{"formula": "SrLa₄Ag₅", "case": "(110) film, roughly 8 Å in thickness, outermost Ag sites occupied by Au", "xc": "DFT-PBEsol", "mean NN distance [Å]": 3.113, "z_max − z_min of the atomic positions [Å]": 5.508, "distance from a substituent to the closest unsubstituted atom of the slab [Å]": 2.950}
{"formula": "Ba₂RhPdGa", "sg": "P4/nmm", "case": "(100) surface, 8.9 Å thin film", "xc": "DFT-r2SCAN", "mean NN distance [Å]": 2.768, "geometric slab thickness excluding atomic radii [Å]": 7.027, "minimum interatomic distance [Å]": 2.400}
{"formula": "BaNiSi", "sg": "P4/nmm", "case": "(100) surface, 10.0 Å thin film", "xc": "DFT-r2SCAN", "mean NN distance [Å]": 2.553, "geometric slab thickness excluding atomic radii [Å]": 8.495, "minimum interatomic distance [Å]": 2.206}
{"formula": "Sr3ZnIn", "sg": "Cmcm", "case": "(001) surface, 5.6 Å film", "xc": "DFT-r2SCAN", "mean NN distance [Å]": 3.262, "geometric slab thickness excluding atomic radii [Å]": 3.080, "minimum interatomic distance [Å]": 3.181}
{"formula": "AuCu₄", "sg": "I4/mmm", "case": "(110) surface, 3.8 Å thin film", "xc": "DFT-r2SCAN", "mean NN distance [Å]": 2.440, "geometric slab thickness excluding atomic radii [Å]": 2.275, "minimum interatomic distance [Å]": 2.387}
{"formula": "Ba₂CdP₂", "sg": "Cmc2₁", "case": "(100) surface, 8.9 Å thin film", "xc": "DFT-r2SCAN", "mean NN distance [Å]": 2.774, "geometric slab thickness excluding atomic radii [Å]": 6.902, "minimum interatomic distance [Å]": 2.529}
{"formula": "Sr₂HgAsSb", "sg": "Cmc2₁", "case": "(110) surface, 8.8 Å thin film", "xc": "DFT-HSE06", "mean NN distance [Å]": 2.818, "geometric slab thickness excluding atomic radii [Å]": 8.448, "minimum interatomic distance [Å]": 2.611}
{"formula": "Co₃Pt₄Ni", "sg": "I4/mmm", "case": "(100) surface, 7.5 Å thin film", "xc": "DFT-r2SCAN", "mean NN distance [Å]": 2.599, "geometric slab thickness excluding atomic radii [Å]": 5.716, "minimum interatomic distance [Å]": 2.592}
{"formula": "Co₆PdNi", "sg": "P3m1", "case": "(112̄0) surface, 5.0 Å thin film", "xc": "DFT-r2SCAN", "mean NN distance [Å]": 2.403, "geometric slab thickness excluding atomic radii [Å]": 4.336, "minimum interatomic distance [Å]": 2.365}
{"formula": "ScRhAs", "sg": "P-62m", "case": "(10-10) surface, 22.7 Å film", "xc": "DFT-r2SCAN", "mean NN distance [Å]": 2.595, "geometric slab thickness excluding atomic radii [Å]": 21.63, "minimum interatomic distance [Å]": 2.482}
{"formula": "MoCu₅", "sg": "P4/mmm", "case": "(110) surface, 9.0 Å thin film", "xc": "DFT-r2SCAN", "mean NN distance [Å]": 2.487, "geometric slab thickness excluding atomic radii [Å]": 7.124, "minimum interatomic distance [Å]": 2.439}
{"formula": "Ag₃Al₅", "sg": "P4/mmm", "case": "(110) surface, 6.1 Å thin film", "xc": "DFT-r2SCAN", "mean NN distance [Å]": 2.807, "geometric slab thickness excluding atomic radii [Å]": 4.072, "minimum interatomic distance [Å]": 2.793}
{"formula": "UAs₂", "sg": "P4/nmm", "case": "(100) surface, 7.8 Å thin film", "xc": "DFT-PBEsol", "mean NN distance [Å]": 2.746, "geometric slab thickness excluding atomic radii [Å]": 6.001, "minimum interatomic distance [Å]": 2.654}
{"formula": "RuRh₅Al₆", "sg": "Immm", "case": "(001) surface, 6.3 Å thin film", "xc": "DFT-r2SCAN", "mean NN distance [Å]": 2.545, "geometric slab thickness excluding atomic radii [Å]": 4.187, "minimum interatomic distance [Å]": 2.522}
{"formula": "ThRuSi₃", "sg": "I4mm", "case": "(100) surface, 8.4 Å thin film", "xc": "DFT-r2SCAN", "mean NN distance [Å]": 2.496, "geometric slab thickness excluding atomic radii [Å]": 6.458, "minimum interatomic distance [Å]": 2.290}
{"formula": "ZnTe", "sg": "Pmmn", "case": "(001) surface, 8.6 Å film", "xc": "DFT-r2SCAN", "mean NN distance [Å]": 2.563, "geometric slab thickness excluding atomic radii [Å]": 9.286, "minimum interatomic distance [Å]": 2.501}